Simulation summary

Calculations on an O atom (bonded to 2 In and 1 Ga; 3.39 Å from the defect) at interstitial H (charge +1; as a hydroxyl; nearest metals Zn at 2.3 Å, In at 2.5 Å, Zn at 2.6 Å, In at 2.6 Å and In at 2.8 Å) in amorphous In-Ga-Zn oxide (In:Ga:Zn = 2:2:1) with LAK on r2SCAN geometries (remark: such values missed their lab check; a learned potential made the glass) yield a ¹⁷O quadrupolar coupling constant C_Q of 4.73 MHz.
Calculations on an O atom (bonded to 4 Zn; 3.44 Å from the defect) at interstitial H (charge -1; as H on metal; nearest metals Zn at 1.6 Å, Zn at 1.9 Å, Zn at 2.6 Å, Ga at 2.8 Å and Zn at 3.2 Å) in In-Ga-Zn oxide (amorphous, 1:1:2 metal atomic ratio) with HSE06 on r2SCAN geometries (remark: such values missed their lab check; a learned potential made the glass; usually not the lowest form at this charge) yield a ¹⁷O quadrupolar coupling constant C_Q of -2.35 MHz.
With LAK on r2SCAN geometries, we obtain for an O atom (bonded to 4 Zn; 2.89 Å from the defect) at an O vacancy holding one H (charge +1; as H on metal; the missing O was bonded to 1 In and 3 Zn; nearest metals In at 1.9 Å, Zn at 2.0 Å, Zn at 2.0 Å, Zn at 2.3 Å and Zn at 3.4 Å) in In-Zn-O in the amorphous phase (In:Zn at. ratio 1:3) (remark: such values missed their lab check; a learned potential made the glass; includes a lasting rearrangement of the glass) a ¹⁷O quadrupolar coupling constant C_Q of 2.32 MHz.
Calculations on an O atom (neighbours Ga at 1.93 Å (which has 4 O), Ga at 1.96 Å (4 O), Ga at 1.97 Å (4 O), Ga at 2.13 Å (5 O); 2.21 Å from the defect) at an O vacancy (charge +2; the missing O was bonded to 2 Ga and 1 Zn; nearest metals Ga at 1.8 Å, Zn at 2.0 Å, Ga at 2.1 Å, Ga at 3.3 Å and Ga at 3.7 Å) in amorphous InGaZnO4 of low density (5.53 g/cm³) with HSE06 on r2SCAN geometries (remark: such values missed their lab check; a learned potential made the glass) yield a ¹⁷O quadrupolar coupling constant C_Q of -1.76 MHz and an EFG tensor asymmetry of 0.88.